First-principles data

[RPBE] S substituting for Mo at the coincidence interface of tetragonal MoSi2(110) with β-Si3N4(0001), one solute atom per 0.53 nm², matched at 3:1 surface cells, rotated by 29.9°, Si3N4 strained by 3.1% and 2.8% (remark: not checked against measurements; an idealized interface, with no sites tried inside the Si3N4): segregation energy from a substitutional site in bulk MoSi2 (negative if bound) (most stable site) = -4.59 eV
[r2SCAN+rVV10] δ-ZnCl2(100), reaction Zn(C2H5)* + Cl* → Zn vacancy + ZnCl(C2H5)(g) at a top Zn atom (originally bonded to 4 Cl), 1.82 nm² cell (remark: not checked against measurements): desorption energy of the etch product = 1.83 eV
[PBE0-D3(BJ)//ωB97X-D3(BJ)] dissociation of gaseous Cr(CO)6 into Cr(CO)5 and CO (remark: not checked against measurements): bond dissociation energy at 0 K = 1.88 eV
[HSE06 ΔSCF on r2SCAN geometries] rutile SnO2 in P42/mnm, No. 136, Ta–Ga complex (Ta_{Sn}–Ga_{Sn}), charge 0, atom: O with 1 Ta at 1.93 Å, 1 Sn at 2.08 Å and 1 Ga at 2.16 Å, 1.9 Å from the defect (remark: such values missed their lab check): core-level O 1s binding-energy shift (relative to the perfect crystal) = -0.02 eV
[r2SCAN-D4//ωB97X-D3(BJ)] the gas-phase dissociative ionization e⁻ + SnMeEt → SnEt⁺ + CH3 + 2 e⁻ (remark: not checked against measurements): thermochemical threshold energy at 0 K = 8.96 eV
[CCSD(T)//PBE0-D3(BJ)] gas-phase reaction Hf(iBu)Cl3 → HfCl3 + iBu (remark: not checked against measurements): bond dissociation enthalpy at 298 K = 309.9 kJ/mol
[PBEsol + Landauer transport] W at the Σ7 (21-30)[0001] symmetric tilt grain boundary in hcp Ru, substituting for Ru, 3.28 solute atoms per nm² (remark: the same calculation in r2SCAN missed its lab check on pure metals' clean boundaries; may not be converged): specific resistance added to the clean boundary's = 0.116 fΩ m², specific resistance = 0.695 fΩ m², mean electron reflection probability = 50.3 %, Landauer conductance per area = 0.7239 ×10¹⁵ S/m²
[dielectric-dependent range-separated hybrid r2SCAN] Sb adatom on freestanding monolayer 1T-PtSe2: highest stable charge = 1 e, lowest stable charge = -1 e
[RPBE on rescaled rev-vdW-DF2 geometries] one Cl atom replacing one Si atom 5.6 Å under the Si-terminated (021) face of ZrSi2, axes c < a < b (remark: the same calculation in rev-vdW-DF2 missed its lab check on pure metals): substitution energy (Cl taken from gaseous HCl minus ½ H2, Si returned to solid Si) = 2.57 eV
[DFT-PBEsol] wurtzite AlN with 25% Ca and 25% Si on the cation sublattice, zero stress, one Al24Ca12Si12N48 special quasirandom structure (SQS) (remark: the same calculation in r2SCAN+rVV10 missed its lab check; functionals disagree widely): electromechanical coupling kt² = 6.1 %
[ωB97M-V/SMD//B3LYP-D4 with 12 explicit outer waters] aqueous C6H21N4³⁺, singlet, protonated at amine N ×3; ligand, in any protonation state: triethylenetetramine: mean total intrinsic atomic orbital charge on the outer waters = 0.41 e
[r2SCAN+rVV10] amorphous phase of Al3O3N, one H2 molecule, passing through a ring of 4 Al, 1 N and 3 O at one periodic cell's bottleneck, centred 0.94 Å from the nearest atom of the undisturbed structure, closest contact 1.60 Å between H of the gas and O of the glass (remark: a learned potential made the glass; bonds of the glass change; for the intact gas, which may also react with the glass): length of the hop over the barrier = 3.2 Å, largest net move of an atom of the glass in the hop over the barrier = 0.3 Å, barrier of that single hop from its shallower side (at coarser settings) = 0.77 eV, barrier of that single hop from its deeper side (at coarser settings) = 1.77 eV